Calculated properties

compound; space group; functional; formation energy [eV/atom]
ThSbTe; P4/nmm, #129; PBEsol; -1.07